Crystal; Space group; System; Method; Remark; Vacuum work function [eV]
GaPdSc; P6̄m2; (112̄0) surface plane, slab thickness = 6.5 Å; r²SCAN+SOC; -; 4.38
AuNiMn₄N₂; P6̄m2; (112̄0) surface plane, slab thickness = 7.0 Å; HSE06; doubtful; 3.97
Zn₃CuPt; C2/c; (001) surface plane, slab thickness = 4.3 Å; r²SCAN+SOC; -; 4.60
Zn₆Ca₅Sr; Cmmm; (010) surface plane, slab thickness = 7.8 Å; PBEsol; -; 3.18
AlNi₃U₂; P6₃/mmc; (101̄0) surface plane, slab thickness = 4.5 Å; LDA; -; 3.72
Y₅Te; -; slab cut parallel to the (110) plane, ≈13 Å thick, Y → Lu substitution at the outermost Y sites; r2SCAN; -; 2.93
TiYGe; I4/mmm; (100) surface plane, slab thickness = 6.0 Å; PBEsol; -; 3.64
NP-SnPdLa; -; (001) surface plane, slab thickness = 15.8 Å; HSE06; -; 3.03
NiCoIr₂; I4̄m2; (100) surface plane, slab thickness = 3.6 Å; PBEsol; -; 5.28
Ca2Pd6Sn; P-3m1; (0001) surface, 11.9 Å film; LDA; -; 5.02
Sc2TeSe; P-6m2; (11-20) surface, 5.8 Å film; v2-sregTM; -; 3.35
NiPtRu₂; R3m; (112̄0) surface plane, slab thickness = 8.0 Å; SOGGA; -; 4.73
RhCa₂; Fm3̄m; (111) surface plane, slab thickness = 3.9 Å; optB86b-vdW; -; 2.84
RhCr₈; I4/mmm; (101) surface plane, slab thickness = 5.4 Å; r²SCAN+rVV10; -; 4.25
Pd3Ag2Sn; Cmmm; (010) surface, 18.4 Å film; PBEsol; -; 4.61
MoVSi; P6̄2m; (101̄0) surface plane, slab thickness = 5.7 Å; r2SCAN; -; 4.82
CuAuLa₂; Pmn2₁; (100) surface plane, slab thickness = 9.3 Å; HSE06; -; 3.08
In₈Au; I4/mmm; (100) surface plane, slab thickness = 9.8 Å; r2SCAN; -; 3.90
MgAu2Bi; P4/mmm; (110) surface, 12.1 Å film; PBEsol; -; 4.21
NbTa₂TiC₄; I4̄m2; (100) surface plane, slab thickness = 6.6 Å; HSE12s; -; 3.35
In₂AuPd; -; slab cut parallel to the (110) plane, thickness: approx. 12 Å; HISS; -; 4.55
CaPd4P2; P42/mnm; (001) surface, 9.2 Å film; rev-vdW-DF2; -; 4.41
BaFe2Se4; I4/m; (100) surface, 11.5 Å film; PBEsol; doubtful: the cells may be in different spin or electronic states, so their differences needn't come from the stated change; 4.44
BaCa; P4/nmm; (100) surface, 11.7 Å film; HSE12s; -; 2.49